Computed values

| Crystal | Symmetry | System | Method | Remark | Result |
|---|---|---|---|---|---|
| m-hafnium oxide | - | silicon-fluorine pair (Si_Hf–F_O), charge 0, spin 1/2, on the O site with 3 Hf at a mean 2.08 Å, about C1 symmetry, nucleus: Hf with 7 O at 2.03 to 2.24 Å, 3.48 Å from the atom with the most spin | PBEsol on HSE06 geometries | - | ∫(ρ↑ − ρ↓) dV over the atom's Voronoi cell 0.007 electrons |
| alpha-alumina | R-3c | lanthanum-hafnium pair (La_Al–Hf_Al), charge +2, spin 1/2, about C1 symmetry, nucleus: Hf with 6 O at 1.99 to 2.08 Å, part of the defect, 5.39 Å from the atom with the most spin | hybrid DFT (HSE06) | - | ∫(ρ↑ − ρ↓) dV over the atom's Voronoi cell 0.000 electrons |
| diamond cubic silicon | - | silver at a substitutional site, charge +1, spin 1, about Cs symmetry, nucleus: Si with 4 Si at 2.35 to 2.38 Å, 6.75 Å from the atom with the most spin, mean of 2 alike | DD-PBE0 on HSE06 geometries | the ground state is unsure | ∫(ρ↑ − ρ↓) dV over the atom's Voronoi cell 0.021 electrons |
| C-type yttrium oxide | - | vacancy-nitrogen pair (V_Y–N_O), charge 0, spin 1, on the Y site with 6 O at a mean 2.28 Å, about C1 symmetry, nucleus: Y with 6 O at 2.18 to 2.63 Å, 3.42 Å from the atom with the most spin, mean of 2 alike | hybrid DFT (HSE06) | - | ∫(ρ↑ − ρ↓) dV over the atom's Voronoi cell 0.008 electrons; net s-electron spin within the atom's projector augmented-wave sphere 0.001 electrons; p-orbital spin population in the atom's PAW sphere 0.005 electrons; d contribution to the site's PAW-sphere spin magnetisation 0.005 electrons; f component of the site's PAW-sphere spin magnetisation 0.001 electrons |
| β-silicon nitride | - | hafnium-carbon pair (Hf_Si–C_Si), charge +1, spin 1/2, about C1 symmetry, nucleus: Si with 4 N at 1.73 Å, 1.73 Å from the atom with the most spin | PBEsol on HSE06 geometries | - | ∫(ρ↑ − ρ↓) dV over the atom's Voronoi cell 0.009 electrons |
| 4H-SiC | P63mc | Ta on Si's site, 4H polytype, charge 0, spin 1/2, on the quasi-cubic site of Si, about C1 symmetry, nucleus: Si with 4 C at 1.87 to 1.91 Å, 2.99 Å from the atom with the most spin | hybrid DFT (HSE06) | not fully relaxed | ∫(ρ↑ − ρ↓) dV over the atom's Voronoi cell 0.017 electrons; net s-electron spin within the atom's projector augmented-wave sphere 0.003 electrons; p-orbital spin population in the atom's PAW sphere 0.002 electrons; d contribution to the site's PAW-sphere spin magnetisation 0.003 electrons |
| disilicon dinitride oxide (Si2N2O) | Cmc21 | chromium dopant on a silicon site, charge 0, spin 1, about C1 symmetry, nucleus: Si with 1 O at 1.62 Å and 3 N at 1.71 to 1.73 Å, 3.0 Å from the atom with the most spin | PBEsol on HSE06 geometries | - | ∫(ρ↑ − ρ↓) dV over the atom's Voronoi cell 0.008 electrons |
| alpha-quartz silica | - | sulfur-hafnium pair (S_O–Hf_Si), charge +3, spin 1/2, about C1 symmetry, nucleus: S with 1 O at 1.58 Å and 1 Si at 2.34 Å, part of the defect and with the most spin | PBEsol on HSE06 geometries | - | ∫(ρ↑ − ρ↓) dV over the atom's Voronoi cell 0.666 electrons |
| hafnon (hafnium silicate) | - | titanium-fluorine pair (Ti_Hf–F_O), charge 0, spin 1/2, about Cs symmetry, nucleus: Si with 4 O at 1.62 to 1.63 Å, 3.45 Å from the atom with the most spin | DD-PBE0 on HSE06 geometries | - | ∫(ρ↑ − ρ↓) dV over the atom's Voronoi cell 0.001 electrons |
| cubic gallium phosphide | - | silicon dopant on a phosphorus site, charge 0, spin 1/2, about Cs symmetry, nucleus: Ga with 1 Si at 2.36 Å and 3 P at 2.36 to 2.38 Å, 2.36 Å from the atom with the most spin | r2SCAN on HSE06 geometries | probably depends on the cell's size; sensitive to the k-mesh | ∫(ρ↑ − ρ↓) dV over the atom's Voronoi cell 0.000 electrons |
| HZO (HfZrO4) | Pc | manganese dopant on a hafnium site, polar orthorhombic phase, Hf and Zr in alternate (001) planes, charge 0, spin 3/2, about C1 symmetry, nucleus: Hf with 7 O at 2.02 to 2.37 Å, 3.43 Å from the atom with the most spin | r2SCAN on HSE06 geometries | - | ∫(ρ↑ − ρ↓) dV over the atom's Voronoi cell 0.002 electrons |
| 2H-aluminum nitride | - | scandium-sulfur pair (Sc_Al–S_N), charge 0, spin 1/2, about Cs symmetry, nucleus: Sc with 4 N at 2.05 to 2.46 Å and 1 S at 2.39 Å, part of the defect and with the most spin | DD-PBE0 on HSE06 geometries | - | ∫(ρ↑ − ρ↓) dV over the atom's Voronoi cell 0.533 electrons |
| zinc-blende SiGe | F-43m | silver dopant on a silicon site, an ordered alloy, charge -1, spin 1, about C3v symmetry, nucleus: Ge with 4 Si at 2.39 to 2.40 Å, 6.12 Å from the atom with the most spin, mean of 3 alike | hybrid DFT (HSE06) | the ground state is unsure | ∫(ρ↑ − ρ↓) dV over the atom's Voronoi cell 0.020 electrons; net s-electron spin within the atom's projector augmented-wave sphere 0.002 electrons; p-orbital spin population in the atom's PAW sphere 0.011 electrons; d contribution to the site's PAW-sphere spin magnetisation 0.001 electrons |
| A-lanthanum oxide | - | copper dopant on a lanthanum site, charge -1, spin 1/2, about Cs symmetry, nucleus: La with 7 O at 2.35 to 2.77 Å, 3.31 Å from the atom with the most spin, mean of 2 alike | DD-PBE0 on HSE06 geometries | - | ∫(ρ↑ − ρ↓) dV over the atom's Voronoi cell -0.001 electrons |
| wurtzite gallium nitride | P63mc | osmium dopant on a gallium site, charge +2, spin 1/2, about Cs symmetry, nucleus: Os with 4 N at 1.88 to 1.96 Å, part of the defect and with the most spin | PBEsol on HSE06 geometries | - | ∫(ρ↑ − ρ↓) dV over the atom's Voronoi cell 0.550 electrons |
| rutile (titanium dioxide) | - | tungsten dopant on a titanium site, charge 0, spin 1, about Cs symmetry, nucleus: Ti with 6 O at 1.88 to 2.01 Å, 2.89 Å from the atom with the most spin | r2SCAN on HSE06 geometries | - | ∫(ρ↑ − ρ↓) dV over the atom's Voronoi cell 0.104 electrons |
| zinc-blende gallium arsenide | F-43m | vacancy-tellurium pair (V_Ga–Te_As), charge -1, spin 1/2, about Cs symmetry, nucleus: Ga with 4 As at 2.45 to 2.47 Å, 2.45 Å from the atom with the most spin | hybrid DFT (HSE06) | sensitive to the k-mesh | ∫(ρ↑ − ρ↓) dV over the atom's Voronoi cell 0.011 electrons; net s-electron spin within the atom's projector augmented-wave sphere -0.003 electrons; d contribution to the site's PAW-sphere spin magnetisation 0.008 electrons |
| diamond-cubic germanium | Fd-3m | tantalum at a substitutional site, at the measured lattice, charge -1, spin 1, about Td symmetry, nucleus: Ge with 3 Ge at 2.44 Å and 1 Ta at 2.52 Å, 2.52 Å from the atom with the most spin, mean of 4 alike | PBEsol on HSE06 geometries | - | ∫(ρ↑ − ρ↓) dV over the atom's Voronoi cell 0.060 electrons |